Relaxed structures from a DFT study of self-trapped holes (a peroxide at charge +2) in amorphous In-Ga oxide (In:Ga = 1:5)

They can include metastable forms and reference structures, such as a clean host or a free molecule. Learned potentials proposed many of the starting structures, and made any amorphous part.

A periodic cell (Ga60In12O108), relaxed in HSE06:
180
Lattice="13.0567 0 0 0 13.0567 0 0 0 13.0567" pbc="T T T"
Ga 11.227 1.293 0.049
Ga 9.369 5.179 0.117
O 5.197 10.586 0.067
O 12.538 2.608 0.218
O 12.507 10.363 0.24
O 1.704 0.529 0.597
Ga 12.234 4.391 0.606
O 5.925 5.611 0.635
In 1.08 11.571 0.576
In 7.184 10.466 0.653
O 9.941 8.684 0.817
O 4.481 0.287 1.049
Ga 6.183 1.185 0.971
O 12.898 7.526 1.046
Ga 2.268 4.076 1.264
O 3.287 5.553 1.309
O 10.593 4.531 1.453
O 10.789 0.406 1.609
Ga 2.959 8.727 1.63
Ga 9.635 11.961 1.634
O 0.602 4.834 1.712
Ga 2.953 1.042 1.82
O 8.603 6.211 1.751
In 11.694 9.244 1.89
O 2.298 10.389 1.899
O 4.554 7.853 2.04
Ga 6.788 5.604 2.218
Ga 8.897 7.997 2.177
O 7.362 9.062 2.246
O 2.981 2.771 2.344
O 7.919 11.972 2.298
Ga 0.583 6.629 2.432
O 6.743 1.488 2.653
O 10.809 11.066 2.698
O 0.347 11.929 2.705
O 7.611 4.028 2.767
O 2.119 7.575 2.828
Ga 3.521 6.343 3.002
Ga 11.788 12.729 3.139
In 9.55 4.498 3.227
Ga 5.885 8.413 3.176
O 5.141 4.611 3.398
O 10.256 8.342 3.372
Ga 1.189 10.447 3.407
O 2.672 0.298 3.523
O 0.024 9.019 3.491
Ga 7.216 12.975 3.624
O 12.728 1.379 3.696
Ga 6.305 3.046 3.697
O 2.402 4.94 3.741
O 6.631 6.776 3.65
O 5.596 12.206 3.977
O 13.043 6.311 4.141
Ga 3.543 3.515 4.162
O 4.933 9.471 4.323
O 4.755 2.073 4.389
Ga 4.278 0.321 4.462
Ga 1.268 1.047 4.518
O 9.785 2.833 4.533
O 10.764 0.142 4.654
O 4.087 7 4.705
Ga 0.914 4.727 4.802
O 2.261 10.278 4.838
Ga 11.446 2.051 4.903
O 9.826 5.683 4.918
Ga 10.184 9.275 4.923
O 12.303 3.891 4.955
Ga 5.441 5.754 5.016
O 1.96 2.706 5.064
O 7.836 0.649 5.206
Ga 0.031 7.92 5.165
Ga 3.318 8.7 5.222
O 6.89 3.339 5.44
Ga 5.166 10.889 5.475
O 9.361 10.748 5.609
Ga 8.42 2.38 5.718
O 11.871 9.289 5.743
O 4.359 4.391 5.81
O 8.773 8.343 5.78
Ga 11.373 5.204 5.914
Ga 8.594 6.524 5.958
O 1.773 7.811 5.974
O 4.095 12.418 6.011
O 0.947 13.009 5.981
Ga 10.156 12.306 6.135
O 6.78 6.113 6.212
O 6.788 11.066 6.28
O 12.223 6.742 6.535
O 1.646 4.896 6.561
In 2.308 11.431 6.638
O 11.397 1.63 6.749
O 3.943 9.771 6.705
Ga 5.339 3.22 6.844
Ga 7.972 9.737 6.787
Ga 2.148 3.124 6.921
In 6.957 13.002 7.045
O 11.617 11.873 7.249
Ga 12.806 0.49 7.323
Ga 2.22 6.537 7.26
O 3.711 2.319 7.379
Ga 12.214 10.116 7.363
O 8.814 2.604 7.508
O 10.893 4.578 7.49
O 6.558 8.659 7.537
O 8.992 12.855 7.54
O 6.284 1.796 7.679
O 0.796 2.241 7.716
O 8.708 6.469 7.819
O 0.913 10.302 7.756
Ga 6.91 6.903 7.907
Ga 10.614 2.893 7.973
O 3.861 6.762 8.139
O 5.944 4.229 8.382
Ga 12.234 6.953 8.385
In 4.587 8.815 8.442
O 9.036 10.219 8.362
O 11.503 8.735 8.487
O 5.585 12.372 8.494
O 2.587 12.359 8.555
In 4.051 0.731 8.678
O 1.012 6.691 8.703
Ga 7.381 2.977 8.787
Ga 9.187 11.925 9.081
O 12.816 0.489 9.162
Ga 4.812 5.322 9.431
Ga 9.906 8.984 9.395
Ga 0.213 2.387 9.454
O 11.39 2.789 9.643
O 3.066 4.464 9.559
O 6.144 6.726 9.554
O 11.244 6.157 9.716
In 1.695 10.861 9.65
O 8.611 4.035 9.785
In 9.171 5.979 9.823
O 3.119 9.436 9.816
O 0.364 4.22 10.019
Ga 1.614 5.545 10.034
O 8.469 7.984 9.992
O 5.794 9.763 10.039
Ga 6.059 11.56 10.042
O 4.428 2.005 10.326
O 7.797 12.069 10.324
O 7.408 1.979 10.428
O 12.926 11.038 10.55
O 10.259 12.388 10.46
Ga 12.048 12.661 10.518
O 1.586 1.915 10.675
Ga 11.745 4.612 10.691
Ga 6.68 8.259 10.806
Ga 3.107 3.136 10.943
O 10.491 9.352 11.116
O 5.02 12.667 11.134
O 0.207 8.255 11.176
Ga 5.904 1.349 11.313
Ga 8.918 2.967 11.335
O 4.88 4.775 11.323
Ga 12.265 9.651 11.6
O 2.075 6.099 11.695
O 5.109 7.81 11.688
In 3.843 9.431 11.749
Ga 8.693 12.822 11.819
O 10.406 4.04 11.864
O 9.285 6.524 11.952
O 12.537 0.376 12.12
O 9.625 1.382 12.171
Ga 9.323 8.354 12.181
O 2.667 11.298 12.153
O 12.483 5.513 12.253
O 7.608 9 12.263
Ga 0.975 1.748 12.427
Ga 0.591 7.035 12.424
Ga 6.172 4.226 12.556
O 7.026 0.322 12.661
O 2.333 3.171 12.697
O 7.988 3.978 12.651
In 4.043 6.396 12.667
Ga 4.25 12.108 12.733
O 5.586 2.494 12.857
O 2.695 8.216 12.986
O 9.008 11.455 13.038

A periodic cell (Ga60In12O108, charge +1, net moment 1 μB), relaxed in r2SCAN:
180
Lattice="13.0567 0 0 0 13.0567 0 0 0 13.0567" pbc="T T T"
Ga 11.247 1.332 0.073
Ga 9.354 5.188 0.134
O 5.151 10.547 0.066
O 12.565 2.652 0.242
O 12.456 10.408 0.215
In 1.053 11.595 0.549
O 1.735 0.543 0.569
O 5.935 5.57 0.6
In 7.167 10.466 0.64
Ga 12.271 4.433 0.675
O 9.956 8.661 0.808
O 4.486 0.254 1.044
Ga 6.196 1.136 0.971
O 13.013 7.643 1.086
Ga 2.256 4.085 1.314
O 3.255 5.58 1.327
O 10.58 4.497 1.429
O 10.792 0.396 1.6
Ga 2.991 8.741 1.647
Ga 9.633 11.945 1.618
O 8.599 6.2 1.743
Ga 2.97 1.036 1.819
O 0.604 4.861 1.806
In 11.704 9.256 1.887
O 2.304 10.402 1.869
O 4.588 7.835 1.995
Ga 6.765 5.592 2.215
Ga 8.904 7.997 2.175
O 7.376 9.068 2.25
O 7.9 11.97 2.262
O 2.985 2.766 2.365
Ga 0.617 6.702 2.482
O 6.735 1.467 2.655
O 7.603 4.013 2.738
O 10.787 11.052 2.717
O 0.342 11.929 2.677
O 2.176 7.628 2.906
Ga 3.544 6.34 3.026
Ga 11.784 12.719 3.125
In 9.544 4.519 3.232
Ga 5.897 8.409 3.169
O 5.133 4.63 3.384
O 10.273 8.313 3.373
Ga 1.197 10.454 3.391
O 2.666 0.283 3.518
O 0.028 9.025 3.509
Ga 7.203 12.943 3.616
O 12.732 1.389 3.652
Ga 6.287 3.037 3.668
O 6.652 6.77 3.652
O 2.404 4.953 3.76
O 5.571 12.188 3.959
Ga 3.527 3.514 4.178
O 13.041 6.333 4.165
O 4.901 9.47 4.276
O 4.746 2.075 4.397
Ga 4.268 0.318 4.468
Ga 1.263 1.056 4.497
O 9.77 2.814 4.487
O 10.753 0.146 4.623
O 4.105 6.997 4.728
Ga 11.44 2.052 4.848
Ga 0.891 4.734 4.799
O 2.263 10.3 4.829
Ga 10.185 9.304 4.896
O 12.275 3.896 4.984
O 9.833 5.631 4.982
Ga 5.449 5.745 5.03
O 1.935 2.718 5.064
O 7.833 0.609 5.196
Ga 0.01 7.937 5.191
Ga 3.293 8.695 5.192
O 6.868 3.329 5.417
Ga 5.147 10.875 5.452
O 9.366 10.767 5.614
Ga 8.395 2.352 5.65
O 8.756 8.358 5.737
O 11.86 9.313 5.75
O 4.347 4.389 5.817
Ga 8.585 6.545 5.934
Ga 11.363 5.172 6.021
O 1.764 7.819 5.99
O 4.105 12.429 6.033
O 0.948 13.031 5.975
Ga 10.151 12.337 6.128
O 6.788 6.093 6.227
O 6.78 11.039 6.245
O 1.623 4.903 6.57
O 12.186 6.752 6.565
In 2.304 11.438 6.646
O 11.382 1.608 6.691
O 3.939 9.769 6.682
Ga 5.329 3.187 6.824
Ga 7.975 9.732 6.775
Ga 2.146 3.137 6.922
In 6.934 12.965 7.039
Ga 12.808 0.522 7.302
Ga 2.234 6.533 7.257
O 11.624 11.925 7.255
O 3.695 2.301 7.363
O 8.775 2.595 7.439
Ga 12.213 10.166 7.358
O 8.985 12.866 7.545
O 10.998 4.515 7.642
O 6.566 8.644 7.55
O 6.252 1.757 7.689
O 0.77 2.276 7.727
O 8.743 6.484 7.8
O 0.918 10.296 7.76
Ga 10.558 2.812 7.902
Ga 6.925 6.887 7.919
O 3.891 6.733 8.137
O 5.939 4.202 8.369
Ga 12.267 7.049 8.395
In 4.594 8.826 8.421
O 9.025 10.206 8.356
O 11.526 8.805 8.498
O 5.549 12.301 8.482
O 2.508 12.402 8.575
In 4.049 0.718 8.682
O 1.026 6.706 8.712
Ga 7.368 2.945 8.769
Ga 9.175 11.912 9.077
O 12.733 0.572 9.179
Ga 4.781 5.316 9.376
Ga 9.902 8.962 9.385
Ga 0.263 2.472 9.476
O 3.017 4.436 9.515
O 11.346 2.334 9.554
O 6.193 6.645 9.583
O 8.716 3.959 9.699
In 1.691 10.841 9.681
In 9.149 5.948 9.798
O 11.218 6.365 9.753
O 3.102 9.389 9.791
O 0.178 4.286 10.031
Ga 1.586 5.521 10.024
O 8.461 7.967 9.997
Ga 6.053 11.528 10.044
O 5.776 9.729 10.066
O 4.451 1.996 10.327
O 7.785 12.057 10.321
O 7.42 1.975 10.423
O 12.884 11.07 10.516
O 10.233 12.402 10.471
Ga 12.016 12.685 10.561
O 1.607 2 10.677
Ga 6.676 8.219 10.811
Ga 11.789 5.031 10.906
Ga 3.22 3.202 10.995
O 10.477 9.356 11.107
O 5.006 12.643 11.126
O 0.278 8.326 11.172
Ga 5.919 1.31 11.305
Ga 8.973 2.954 11.294
O 4.823 4.673 11.307
Ga 12.244 9.671 11.581
O 2.111 6.089 11.661
O 5.083 7.761 11.669
In 3.832 9.398 11.727
O 10.487 4.062 11.773
Ga 8.715 12.813 11.812
O 9.337 6.504 11.937
O 12.559 0.41 12.134
O 2.633 11.273 12.098
O 9.645 1.401 12.18
Ga 9.323 8.346 12.174
O 7.589 8.953 12.283
Ga 1.004 1.8 12.434
O 12.56 5.69 12.423
Ga 6.189 4.172 12.531
Ga 0.822 7.227 12.493
O 7.039 0.283 12.649
O 8.022 3.983 12.579
O 2.356 3.209 12.725
In 4.065 6.341 12.677
Ga 4.215 12.085 12.719
O 5.599 2.457 12.859
O 2.633 8.186 13.004
O 9.026 11.426 13.017

A periodic cell (Ga60In12O108, charge +1, net moment 1 μB), relaxed in HSE06:
180
Lattice="13.0567 0 0 0 13.0567 0 0 0 13.0567" pbc="T T T"
Ga 11.232 1.34 0.061
Ga 9.354 5.195 0.134
O 5.188 10.559 0.059
O 12.551 2.655 0.246
O 12.493 10.405 0.226
O 1.713 0.538 0.579
O 5.93 5.581 0.603
In 7.182 10.45 0.639
In 1.088 11.576 0.583
Ga 12.263 4.431 0.679
O 9.957 8.667 0.812
O 4.484 0.274 1.038
Ga 6.189 1.159 0.961
O 12.998 7.637 1.088
Ga 2.262 4.09 1.305
O 3.267 5.578 1.316
O 10.576 4.516 1.439
O 10.787 0.407 1.591
Ga 9.627 11.963 1.609
O 8.595 6.211 1.737
Ga 2.971 8.723 1.652
Ga 2.961 1.041 1.809
O 0.608 4.861 1.791
In 11.702 9.262 1.889
O 2.305 10.384 1.898
O 4.57 7.846 2.013
Ga 6.77 5.6 2.207
Ga 8.902 8.002 2.172
O 7.367 9.061 2.243
O 7.907 11.97 2.266
O 2.982 2.767 2.352
Ga 0.602 6.687 2.476
O 6.738 1.476 2.643
O 7.603 4.023 2.735
O 10.798 11.066 2.678
O 0.349 11.917 2.698
O 2.157 7.602 2.89
Ga 3.534 6.335 3.021
Ga 11.786 12.715 3.113
In 9.536 4.507 3.232
Ga 5.888 8.411 3.17
O 5.133 4.62 3.383
O 10.256 8.334 3.374
Ga 1.195 10.44 3.409
O 2.672 0.291 3.51
O 0.021 9.021 3.51
O 6.635 6.77 3.641
Ga 7.205 12.954 3.606
O 12.736 1.374 3.658
Ga 6.288 3.041 3.664
O 2.406 4.938 3.753
O 5.588 12.19 3.971
Ga 3.534 3.504 4.168
O 13.046 6.326 4.165
O 4.921 9.461 4.309
O 4.749 2.065 4.379
Ga 4.273 0.31 4.456
Ga 1.268 1.045 4.497
O 9.774 2.813 4.486
O 10.758 0.133 4.618
O 4.098 6.992 4.719
Ga 11.441 2.044 4.835
Ga 0.901 4.731 4.799
O 2.26 10.277 4.844
Ga 10.181 9.271 4.923
O 12.287 3.895 4.97
O 9.823 5.625 4.974
Ga 5.442 5.74 5.018
O 1.948 2.702 5.062
O 7.83 0.616 5.19
Ga 0.023 7.927 5.187
Ga 3.308 8.691 5.217
O 6.877 3.333 5.403
Ga 5.16 10.876 5.466
Ga 8.393 2.352 5.648
O 9.366 10.744 5.619
O 4.354 4.375 5.807
O 8.767 8.338 5.779
O 11.863 9.292 5.752
Ga 8.579 6.524 5.948
Ga 11.37 5.172 5.993
O 1.769 7.807 5.996
O 4.093 12.409 6.009
O 0.96 13.029 5.98
Ga 10.155 12.315 6.115
O 6.774 6.102 6.215
O 6.779 11.045 6.285
O 1.642 4.892 6.562
O 12.191 6.744 6.557
In 2.309 11.433 6.64
O 11.406 1.612 6.673
O 3.942 9.761 6.702
Ga 5.336 3.195 6.828
Ga 7.97 9.726 6.793
Ga 2.159 3.123 6.91
In 6.948 12.982 7.041
O 11.631 11.911 7.235
Ga 12.809 0.514 7.296
Ga 2.225 6.524 7.267
O 3.709 2.299 7.375
O 8.792 2.603 7.431
Ga 12.212 10.152 7.351
O 8.994 12.857 7.532
O 11.015 4.511 7.61
O 6.561 8.636 7.554
O 6.292 1.785 7.662
O 0.796 2.267 7.732
O 0.915 10.299 7.748
O 8.711 6.438 7.809
Ga 10.574 2.815 7.862
Ga 6.909 6.879 7.916
O 3.872 6.737 8.154
O 5.934 4.214 8.374
Ga 12.255 7.031 8.385
In 4.593 8.817 8.435
O 9.029 10.21 8.368
O 11.52 8.793 8.491
O 5.559 12.361 8.49
O 2.522 12.38 8.57
In 4.025 0.719 8.694
O 1.01 6.681 8.713
Ga 7.379 2.964 8.762
Ga 9.177 11.92 9.072
O 12.703 0.587 9.162
Ga 4.777 5.319 9.39
Ga 9.909 8.973 9.396
O 11.347 2.34 9.527
Ga 0.274 2.465 9.469
O 3.012 4.439 9.542
O 6.168 6.672 9.579
O 8.71 3.978 9.707
O 11.216 6.338 9.741
In 1.685 10.824 9.65
In 9.15 5.957 9.802
O 3.122 9.418 9.812
O 0.172 4.273 10.047
Ga 1.575 5.513 10.037
O 8.471 7.966 9.992
O 5.793 9.745 10.045
Ga 6.053 11.546 10.033
O 4.431 1.988 10.333
O 7.785 12.082 10.306
O 7.407 2.004 10.418
O 12.909 11.084 10.525
O 10.239 12.39 10.465
Ga 12.019 12.69 10.548
O 1.595 1.994 10.687
Ga 6.674 8.238 10.808
Ga 11.781 5.023 10.914
Ga 3.198 3.188 10.997
O 10.495 9.351 11.114
O 5.019 12.65 11.131
O 0.274 8.332 11.184
Ga 5.918 1.327 11.299
Ga 8.953 2.969 11.297
O 4.828 4.698 11.308
Ga 12.26 9.687 11.59
O 2.1 6.098 11.666
O 5.083 7.788 11.683
O 10.478 4.063 11.781
In 3.828 9.411 11.75
Ga 8.703 12.825 11.804
O 9.354 6.508 11.936
O 12.537 0.443 12.109
O 9.636 1.407 12.162
Ga 9.336 8.344 12.176
O 2.666 11.271 12.153
O 7.606 8.953 12.273
Ga 0.984 1.792 12.44
O 12.553 5.683 12.425
Ga 6.182 4.19 12.532
Ga 0.807 7.225 12.495
O 7.038 0.319 12.641
O 8.014 4.004 12.579
O 2.344 3.202 12.723
In 4.061 6.353 12.666
Ga 4.249 12.09 12.727
O 5.597 2.476 12.85
O 2.633 8.191 13.004
O 9.004 11.446 13.015
